Calculated properties

[HSEsol] wurtzite AlN (space group P63mc), Mg on Al's site next to Zr on Al's site, in its lowest form at each charge (remark: not checked against measurements): relaxation volume (charge -1, Fermi level at the valence band top) = 13.5 Å³, relaxation volume (charge -1, Fermi level at the conduction band bottom) = 6.7 Å³, slope of the formation energy with tensile biaxial strain in the (001) plane (charge -1, Fermi level at the valence band top) = -508 meV/%, slope of the formation energy with tensile strain under uniaxial stress along [100] (charge -1, Fermi level at the valence band top, minimum over orientations) = -184 meV/%, slope of the formation energy with tensile strain under uniaxial stress along [100] (charge -1, Fermi level at the valence band top, maximum over orientations) = -168 meV/%
[HSE06] an O vacancy in amorphous In-Si oxide (In:Si = 5:1), mean over 7 sites with 4 In around the O site (remark: a learned potential made the glass; not checked against measurements): lowest single-hop barrier (charge +2, the vacancy moves) = 0.57 eV